Simulation summary

Calculations on Y adatom on free-standing monolayer 2H-MoTe2 with dielectric-dependent range-separated hybrid r2SCAN (remark: the defect holds the carrier little better than the perfect sheet does; such values missed their lab check) yield a transition level above valence band (0/-1) of 1.71 eV, a transition level below conduction band (0/-1) of 0.20 eV and a transition level relative to the vacuum level (0/-1) of -3.69 eV.
Calculations on a Mg interstitial in B3 aluminium phosphide with r2SCAN with HSE06 band edges + a hydrogenic model with r2SCAN's band mass (remark: a lower state may be missing) yield a transition level above valence band (+2/+1) of 2.08 eV, a transition level below conduction band (+2/+1) of 0.20 eV, a transition level above valence band (+1/0) of 2.23 eV and a transition level below conduction band (+1/0) of 0.05 eV.
Calculations on an isolated Mo adatom on a freestanding 2H-phase MoS2 monolayer biaxially stretched by 4% with hybrid DFT (HSE06) (remark: depends on the cell's size; the same atoms are lower as another defect; such values missed their lab check) yield a transition level above valence band (+1/0) of 0.78 eV, a transition level below conduction band (+1/0) of 0.50 eV and a transition level relative to the vacuum level (+1/0) of -5.37 eV.
With DD-r2SCAN, we obtain for a vacancy of Hf in monoclinic HfO2 [P21/c] (net spin 1 μB at charge -1 and 0 μB at charge -2, in a metastable form at charge -1) (remark: one charge is never the lowest (negative U)) a transition level above valence band (-1/-2) of 2.45 eV and a transition level below conduction band (-1/-2) of 4.13 eV.
Calculations on Ag substituting for Sn in free-standing monolayer 1T-SnS2 with hybrid DFT (HSE06) (remark: the defect holds the carrier little better than the perfect sheet does; the same atoms are lower as another defect; such values missed their lab check) yield a transition level above valence band (+2/+1) of -0.26 eV, a transition level below conduction band (+2/+1) of 2.79 eV and a transition level relative to the vacuum level (+2/+1) of -7.71 eV.
With r2SCAN with HSE06 band edges + a hydrogenic model with r2SCAN's band mass, we obtain for Si on the O site in tausonite (strontium titanium oxide) (remark: the perfect host is probably unstable at 0 K; a charge may not be stable; the host's gap is unsure) a transition level above valence band (+2/+1) of 3.33 eV and a transition level below conduction band (+2/+1) of 0.00 eV.
Calculations on Ru on the As site in monoclinic arsenic(III) selenide [C2/m] (at the 4i position with 6 Se nearest neighbours at 2.68 Å on average) with hybrid DFT (HSE06) (remark: may be too deep; less sure for a partly filled d or f shell; a charge may not be stable; the carriers may be the host's own; this method missed its lab check) yield a transition level above valence band (-1/-3) of 1.02 eV and a transition level below conduction band (-1/-3) of 0.01 eV.
With r2SCAN with HSE06 band edges, we obtain for Ir on Si's site in beta-Si3N4 [P63/m] (remark: spin-orbit coupling matters here, and is left out; less sure for a partly filled d or f shell; an unsure finite-size correction; the carriers may be the host's own; a charge may not be stable; the host's gap may be too narrow) a transition level above valence band (-4/-5) of 5.34 eV and a transition level below conduction band (-4/-5) of 0.43 eV.
Calculations on vanadium on the Ga site in beta-gallia [C2/m] (at the 4i position with 6 O nearest neighbours at 2.00 Å on average) with G0W0@r2SCAN + r2SCAN relaxation energies (remark: less sure for a partly filled d or f shell; the host's gap may be too narrow; not converged with the cell's size; not checked against measurements) yield a transition level above valence band (+2/+1) of 1.49 eV.
Calculations on a pair made of Si on the Ga site and a native O interstitial in monoclinic IGZO [P2/m] (ordered cation distribution, stable (not metastable) configuration for each charge state) with DD-r2SCAN (remark: not checked against measurements) yield a transition level above valence band (+1/-1) of 2.61 eV, a pressure coefficient of the transition level's height above the valence band (+1/-1) of -11 meV/GPa and a pressure coefficient of the transition level's depth below the conduction band (+1/-1) of 34 meV/GPa.
Calculations on Ti on an outer site of S in free-standing monolayer TiS3 with r2SCAN+rVV10+SOC (remark: such values missed their lab check) yield a transition level above valence band (+2/+1) of -0.35 eV, a transition level below conduction band (+2/+1) of 0.87 eV, a transition level relative to the vacuum level (+2/+1) of -5.94 eV, a transition level above valence band (+1/0) of 0.25 eV, a transition level below conduction band (+1/0) of 0.27 eV and a transition level relative to the vacuum level (+1/0) of -5.33 eV.
Calculations on a substitutional F impurity in α-germanium with hybrid DFT (HSE06) (remark: an unsure finite-size correction; spin-orbit coupling matters here, and is left out; a charge may not be stable; this method missed its lab check) yield a transition level above valence band (+1/0) of 0.03 eV and a transition level below conduction band (+1/0) of 0.73 eV.
Calculations on a Cl interstitial in ZB indium(III) arsenide with r2SCAN+rVV10 with HSE06 band edges + a hydrogenic model with r2SCAN's band mass (remark: a lower state may be missing; spin-orbit coupling matters here, and is left out; this method missed its lab check) yield a transition level above valence band (+1/0) of 0.42 eV and a transition level below conduction band (+1/0) of 0.00 eV.
With r2SCAN+rVV10+SOC, we obtain for Hf adatom on free-standing monolayer 2H-WS2 (remark: the same atoms are lower as another defect; such values missed their lab check) a transition level above valence band (+1/0) of 1.04 eV, a transition level below conduction band (+1/0) of 0.67 eV, a transition level relative to the vacuum level (+1/0) of -4.68 eV, a transition level above valence band (0/-1) of 1.92 eV, a transition level below conduction band (0/-1) of -0.21 eV and a transition level relative to the vacuum level (0/-1) of -3.81 eV.
Calculations on an added Ir atom in organosilicate glass (SiCOH), methyl-to-silicon ratio 2:3 (mean over the most stable site of each cell) with DFT (r2SCAN) (remark: not checked against measurements; the glass is a bond-switching model) yield a transition level above valence band (+1/0) of 2.72 eV and a transition level above valence band (0/-1) of 3.83 eV.
Calculations on carbon atom replacing selenium in a free-standing 2H-WSe2 monolayer with r2SCAN+rVV10+SOC (remark: such values missed their lab check) yield a transition level above valence band (0/-1) of 0.86 eV, a transition level below conduction band (0/-1) of 0.56 eV, a transition level relative to the vacuum level (0/-1) of -4.23 eV, a transition level above valence band (-1/-2) of 1.93 eV, a transition level below conduction band (-1/-2) of -0.52 eV and a transition level relative to the vacuum level (-1/-2) of -3.16 eV.